First-principles data

Q: What does transition-state theory on rev-vdW-DF2//r2SCAN+rVV10 give for MoO2Cl2 adsorbed on a full inhibitor layer of tris(dimethylamino)(methyl)silane (bound by SiMe(NMe2)3 → SiC5H15N2* + C2H6N*; 1.3 per nm²), less one molecule per cell, on bare Mo(110) (1.54 nm² cell, gas at 10 Pa) (remark: not checked against measurements; with estimated vibrations)?
A: The log₁₀ of the equilibrium fractional surface coverage of the undissociated molecule at 400 °C, reactions excluded is 0.0.

Task: estimate the r2SCAN+rVV10 result for MoO2Cl2 adsorbed on a full inhibitor layer of butanethiol (bound by BuSH → C4H9S* + ½ H2; 6.1 per nm²) on clean W(110) surface (surface cell area 1.48 nm²) (remark: it binds more strongly between the inhibitors; the adsorbed precursor is ionized, so this holds only at about one per cell).
Answer: minimum interatomic distance between Mo of the adsorbed molecule and H of the inhibitor layer 3.13 Å, Mo height of the precursor above the pristine layer's top heavy atom 3.0 Å and Bader net charge of the adsorbate -0.42 e

Task: estimate the transition-state theory on optB88-vdW//r2SCAN+rVV10 result for the reaction O-H* + Hf(NMe2)4 → O-Hf(NMe2)3* + HNMe2 (Hf(NMe2)4 = tetrakis(dimethylamido)hafnium) at a full inhibitor layer of 1-hexyne (bound by BuCCH + OH* → C6H9* + H2O; 5.0 per nm²) on amorphous HfO2 surface bearing 6.7 OH groups per nm² (cell footprint 1.19 nm², gas pressure set to 10 Pa) (remark: not checked against measurements; from a constrained structure, not a true saddle; one patch of a glass that a learned potential made; with estimated vibrations).
Answer: log10 of the rate constant from the adsorbed state in s⁻¹ at 250 °C -45.1

Task: estimate the transition-state theory on r2SCAN+rVV10 result for the reaction Si(nPr)Cl3 → SiC3H7Cl2* + Cl* (Si(nPr)Cl3 = trichloro(propyl)silane) on bare TiN(100) (1.16 nm² cell, gas at 10 Pa) (remark: this method missed its lab check on sticking probabilities; its electronic state is in doubt).
Answer: log₁₀ of the Arrhenius prefactor for the surface reaction starting from the adsorbed state, in s⁻¹, at 250 °C 14.0, log10 of the rate constant from the adsorbed state in s⁻¹ at 250 °C 1.0, log10 of the backward rate constant (s⁻¹) at 250 °C -6.7 and log10 of the reactive sticking probability at 250 °C -0.5

Task: estimate the rev-vdW-DF2//r2SCAN+rVV10 result for the reaction MoCl5 → MoCl3* + Cl* + Cl* (in which further bonds part too) on bare tetragonal W2N(001), β-Mo2N-type (surface cell area 1.46 nm²) (remark: not checked against measurements; its electronic state is in doubt; other bonds change too; the slab has a lower form).
Answer: reaction energy with the products still adsorbed and the surface annealed, referenced to the separated reactants -7.48 eV

Q: What does transition-state theory on r2SCAN+rVV10 give for the reaction [C12H28NSi]* + Ru(EtCp)2 → EtCp* + [C12H28NSi]Ru(EtCp)* (Ru(EtCp)2 = bis(ethylcyclopentadienyl)ruthenium) at a full inhibitor layer of (dimethylamino)dimethyl(octyl)silane (bound by SiMe2(nOct)(NMe2) → SiC12H28N* + ½ H2; 1.9 per nm²) on clean Ru(0001) surface (cell footprint 1.57 nm², gas pressure set to 10 Pa) (remark: not checked against measurements; from a constrained structure, not a true saddle; with estimated vibrations)?
A: The log₁₀ of the Arrhenius prefactor for the surface reaction starting from the adsorbed state, in s⁻¹, at 250 °C is 12.8 and the log10 of the rate constant from the adsorbed state in s⁻¹ at 250 °C is -28.9.

Task: estimate the transition-state theory on optB88-vdW//r2SCAN+rVV10 result for bis(ethylcyclopentadienyl)ruthenium adsorbed on a full inhibitor layer of butanethiol (bound by BuSH → C4H9S* + ½ H2; 5.9 per nm²) on bare Cu(100) (1.01 nm² cell, gas at 10 Pa) (remark: not checked against measurements; crowded by its periodic images; with estimated vibrations).
Answer: log₁₀ of the equilibrium fractional surface coverage of the undissociated molecule at 250 °C, reactions excluded -6.1

Task: estimate the ωB97M-V//r2SCAN+rVV10 result for the reaction O-H* + MoO2Cl2 → O-MoO2Cl* + HCl at a full inhibitor layer of octylphosphonic acid (bound by OctPO3H2 + OH* → PC8H18O3* + H2O; 4.1 per nm²), less one molecule per cell, on amorphous SiO2 surface bearing 4.1 OH groups per nm² (surface cell area 1.45 nm²) (remark: not checked against measurements; one patch of a glass that a learned potential made; the reference layer relaxed to a lower form; the slab has a lower form; the top may be a constrained point on the way into the layer).
Answer: TS energy relative to separated reactants -0.19 eV

Q: What does HSE06-D3(BJ)//r2SCAN+rVV10 give for the reaction O-H* + Hf(MeCp)2Me(OMe) → O-Hf(MeCp)2(OMe)* + CH4 (Hf(MeCp)2Me(OMe) = methoxo(methyl)bis(methylcyclopentadienyl)hafnium) on amorphous Si2N2O with 1.7 NH2, 3.4 OH and 3.4 NH per nm² (1.18 nm² cell) (remark: not checked against measurements; its edge-sharing tetrahedra may be unusually reactive; one patch of a glass that a learned potential made; the slab has a lower form)?
A: The reaction energy from the separated reactants to the adsorbed products is -2.58 eV, the E(separated products) − E(separated reactants) is -2.36 eV, the ΔE, separated reactants → separated products, annealed surface is -2.55 eV and the energy of desorption of the volatile product is 0.22 eV.

Q: What does r2SCAN+rVV10 give for H2 adsorbed on a full inhibitor layer of 3-hexyne (bound by hexyne + H* → C6H11*; 2.7 per nm²) on native oxide of molybdenum, modeled as amorphous MoO3 with 4.1 OH per nm² (surface cell area 1.46 nm²) (remark: one patch of a glass that a learned potential made)?
A: The adsorption-induced change in cell dipole moment, positive with the positive end outward is -0.01 e Å, the ΔE_ZPE of adsorption is 0.08 eV and the ΔS_ads (harmonic, 250 °C, 1 bar) is -92 J/(mol K).

Task: estimate the transition-state theory on HSE06-D3(BJ)//r2SCAN+rVV10 result for the reaction [C4H9O3P]H* + MoO2Cl2 → [C4H9O3P]MoOCl2(OH)* at a full inhibitor layer of butylphosphonic acid (bound by BuPO3H2 → PC4H10O3* + H*; 2.8 per nm²) on w-CoO(0001) with a bridging OH density of 5.7 × 10¹⁴ cm⁻² (Co native oxide model) (cell footprint 1.40 nm², gas pressure set to 10 Pa) (remark: not checked against measurements; with estimated vibrations).
Answer: log10 of the rate constant from the adsorbed state in s⁻¹ at 400 °C 10.1

Task: estimate the rev-vdW-DF2//r2SCAN+rVV10 result for bis(ethylbenzene)molybdenum adsorbed on bare C54-TiSi2(001) (1.57 nm² cell) (remark: not checked against measurements; a structure isn't fully relaxed; the adsorbed molecule has a nearly broken bond; the slab has a lower form).
Answer: E_ads of the molecule (negative = bound) -2.62 eV

Task: estimate the transition-state theory on rev-vdW-DF2//r2SCAN+rVV10 (no better than guessing on published processes) result for the initial uptake of bis(ethylcyclopentadienyl)ruthenium with no inhibitor on Ge(100)-(2×1), with one H on each dimer atom versus methylated amorphous SiO2 (a model of SiOCH), with 2.8 Si-CH3 and 1.4 OH per nm² (at 10 Pa precursor) (remark: this method missed its lab check on sticking probabilities; first steps on ideal surfaces, not a film's selectivity; one patch of a glass that a learned potential made; the limits are for a further step that takes 1 s or no time; the slab may have a lower form; this approach missed its lab check on selectivity; uptake on SiOCH may be too high).
Answer: lower limit of log₁₀[r_uptake(H-terminated Ge)/r_uptake(SiOCH)] at 150 °C -0.7 and log₁₀ of the H-terminated Ge to SiOCH uptake-rate ratio at 150 °C (upper limit) 2.2

Q: What does transition-state theory on HSE06-D3(BJ)//r2SCAN+rVV10 give for the reaction [C4H10O3Si]H* + MoCl5 → [C4H10O3Si]MoCl4* + HCl at a full inhibitor layer of butyltrihydroxysilane (bound by Si(nBu)(OH)3 + NH2* → SiC4H11O3* + NH3; 3.4 per nm²) on amorphous Si3N4 surface with 4.3 NH2 nm⁻² and 4.3 NH nm⁻² (cell footprint 1.16 nm², gas pressure set to 10 Pa) (remark: not checked against measurements; from a constrained structure, not a true saddle; its edge-sharing tetrahedra may be unusually reactive; one patch of a glass that a learned potential made; the slab has a lower form; with estimated vibrations)?
A: The log10 of the backward rate constant (s⁻¹) at 400 °C is 9.4 and the log10 of the reactive sticking probability at 400 °C is -8.9.

Task: estimate the transition-state theory on r2SCAN+rVV10 result for the reaction Hf(NEtMe)4 → C12H31HfN4* + H* (by C-H scission; Hf(NEtMe)4 = tetrakis(ethylmethylamido)hafnium) on bare NiSi(010), in the setting Pnma, whose b is the shortest axis (2.26 nm² cell, gas at 10 Pa) (remark: this method missed its lab check on sticking probabilities; the slab has a lower form; with estimated vibrations).
Answer: Arrhenius activation energy of the reaction from the adsorbed state at 250 °C 1.04 eV, log₁₀ of the Arrhenius prefactor for the surface reaction starting from the adsorbed state, in s⁻¹, at 250 °C 13.2, log10 of the rate constant from the adsorbed state in s⁻¹ at 250 °C 3.2, log10 of the backward rate constant (s⁻¹) at 250 °C 8.7 and log10 of the reactive sticking probability at 250 °C 0.0

Q: What does transition-state theory on r2SCAN+rVV10 give for the reaction C6H6N* + H2 → aniline + H* at a full inhibitor layer of aniline (bound by aniline + OH* → C6H6N* + H2O; 3.8 per nm²) on Ru(0001) surface covered by disordered RuO2 with 3.8 OH/nm² (Ru native-oxide model) (cell footprint 1.57 nm², gas pressure set to 10 Pa) (remark: this method missed its lab check on layers' densities and losses; its electronic state is in doubt; one patch of a glass that a learned potential made)?
A: The Arrhenius activation energy of the reaction from the adsorbed state at 250 °C is 0.44 eV, the log₁₀ of the Arrhenius prefactor for the surface reaction starting from the adsorbed state, in s⁻¹, at 250 °C is 10.5, the log10 of the rate constant from the adsorbed state in s⁻¹ at 250 °C is 6.3, the log10 of the backward rate constant (s⁻¹) at 250 °C is -1.3, the E_a for desorption of the gaseous product (Arrhenius, 250 °C) is 1.87 eV and the log10 of the product desorption prefactor in s⁻¹ (250 °C) is 18.3.

Task: estimate the transition-state theory on optB88-vdW//r2SCAN+rVV10 result for the reaction Ru(dmpd)* + H2 → RuH* + Hdmpd on amorphous Ta2O5 with 4.7 OH·nm⁻² following the surface reaction O-H* + Ru(dmpd)2 → O-Ru(dmpd)* + Hdmpd (cell footprint 1.27 nm², gas pressure set to 10 Pa) (remark: not checked against measurements; one patch of a glass that a learned potential made; the precursor's own reaction is doubtful; the reference surface relaxed to a lower form; the slab has a lower form).
Answer: E_a for desorption of the gaseous product (Arrhenius, 250 °C) 3.07 eV and decadic logarithm of the rate constant for release of the gaseous product from the surface in s⁻¹ at 250 °C -9.4

Task: estimate the transition-state theory on rev-vdW-DF2//r2SCAN+rVV10 result for the reaction MoOCl3* + H2 → MoHOCl2* + HCl on amorphous TiO2 with 4.1 OH per nm², carrying the product of O-H* + MoOCl4 → O-MoOCl3* + HCl (cell footprint 1.46 nm², gas pressure set to 10 Pa) (remark: not checked against measurements; an unconfirmed saddle; one patch of a glass that a learned potential made; with estimated vibrations).
Answer: Arrhenius activation energy of the reaction from the adsorbed state at 250 °C 0.72 eV, log10 of the rate constant from the adsorbed state in s⁻¹ at 250 °C 4.5, log10 of the backward rate constant (s⁻¹) at 250 °C 12.5 and log10 of the reactive sticking probability at 250 °C -9.0

Task: estimate the optB88-vdW//r2SCAN+rVV10 result for the reaction O-H* + Hf(NEtMe)4 → O-Hf(NEtMe)3* + HNEtMe (Hf(NEtMe)4 = tetrakis(ethylmethylamido)hafnium) on wurtzite-phase ZnO(0001) hydroxylated to a coverage of 5.6 bridge-bonded OH per nm² (surface cell area 1.08 nm²) (remark: not checked against measurements; other bonds change too; the polar slab has an unscreened field).
Answer: reaction energy from the separated reactants to the adsorbed products -3.41 eV, E(separated products) − E(separated reactants) -2.81 eV and energy of desorption of the volatile product 0.60 eV

Task: estimate the transition-state theory on rev-vdW-DF2//r2SCAN+rVV10 (no better than guessing on published processes) result for the initial uptake of bis(cyclopentadienyl)ruthenium with no inhibitor on (2×1)-reconstructed Si(100), half OH- and half H-terminated with one of each per dimer and every OH on the same side of the row, versus a-SiO2 with 4.1 OH nm⁻² (at 10 Pa precursor) (remark: this method missed its lab check on sticking probabilities; first steps on ideal surfaces, not a film's selectivity; one patch of a glass that a learned potential made; the slab has a lower form; this approach missed its lab check on selectivity; uptake on hydroxylated Si may be too high).
Answer: log10 relative uptake rate of the hydroxylated Si surface with respect to SiO2 at 150 °C -2.2, log10 relative uptake rate of the hydroxylated Si surface with respect to SiO2 at 250 °C -2.3 and log10 relative uptake rate of the hydroxylated Si surface with respect to SiO2 at 350 °C -2.6

Q: What does rev-vdW-DF2//r2SCAN+rVV10 give for the reaction CoCp(CO)2 → Co(C5H5)(CO)* + CO* (CoCp(CO)2 = dicarbonyl(cyclopentadienyl)cobalt) at a full inhibitor layer of aniline (bound by aniline → C6H6N* + ½ H2; 2.0 per nm²) on clean Co(0001) surface (surface cell area 1.47 nm²) (remark: not checked against measurements; the inhibitors move aside, over an unknown barrier)?
A: The reaction energy from the separated reactants to the adsorbed products is -2.37 eV.

Q: What does r2SCAN+rVV10 give for the reaction Si-H* + MoCl5 → Si-Cl* + MoHCl4 on Si0.5Ge0.5(100)-(2×1), with one H on each dimer atom (1.22 nm² cell) (remark: not checked against measurements; one random arrangement of the alloy)?
A: The reaction energy from the separated reactants to the adsorbed products is -0.78 eV, the E(separated products) − E(separated reactants) is -0.19 eV and the energy of desorption of the volatile product is 0.58 eV.

Q: What does transition-state theory on r2SCAN+rVV10 give for bis(acetylacetonato)dioxomolybdenum adsorbed on clean Pt(111) surface (cell footprint 1.67 nm², gas pressure set to 10 Pa)?
A: The log₁₀ of the equilibrium fractional surface coverage of the undissociated molecule at 250 °C, reactions excluded is 0.0.

Task: estimate the r2SCAN+rVV10 result for the reaction [C4H8O]H* + MoCl5 → [C4H8O]MoCl4* + HCl at a full inhibitor layer of butanal (bound by butanal + H* → C4H9O*; 3.0 per nm²), less one molecule per cell, on hydroxylated monoclinic ZrO2(-111), with 4.5 bridging OH per nm² (1.33 nm² cell) (remark: not checked against measurements; other bonds change too).
Answer: TS energy relative to separated reactants -1.13 eV, surface reaction barrier starting from the adsorbed state 0.47 eV and E(separated products) − E(separated reactants) -1.91 eV